HfO2/SiO2/strained-Si0.5Ge0.5(001) stack (Si in-plane lattice parameter), Si dangling bond (backed by two Si and one Ge) (charge 0; spin moment 1 μB; 0.6 Å into the Si0.5Ge0.5 from the Si0.5Ge0.5/SiO2 interface at the channel's upper face; nearest its centre are Si at 0.0 Å, Si at 2.4 Å and Ge at 2.4 Å) in a stack
functional: PBEsol on HSE06 geometries
remark: atoms' shifts narrowly missed their lab check; one small model of the interface; the alloy is an ordered stand-in
initial-state Si 2p binding-energy shift caused by the defect (one atom 0.0 Å from the defect's centre): 0.06 eV
initial-state Si 2p binding-energy shift caused by the defect (mean over 2 atoms 2.4 Å from the defect's centre): -0.01 eV
initial-state Ge 2p binding-energy shift caused by the defect (one atom 2.4 Å from the defect's centre): 0.02 eV
initial-state Ge 2p binding-energy shift caused by the defect (one atom 3.4 Å from the defect's centre): 0.02 eV
initial-state O 1s binding-energy shift caused by the defect (one atom 3.4 Å from the defect's centre): -0.03 eV
initial-state Si 2p binding-energy shift caused by the defect (one atom 3.6 Å from the defect's centre): 0.00 eV

Cu (copper) in Fm-3m, no. 225, uniaxial strain εzz, z ⊥ (111), εxx = εyy = εxy = 0
functional: r²SCAN
remark: past the first instability in r2SCAN
stiffness of the softest long-wavelength acoustic wave (at 15% tensile strain): -1.2 GPa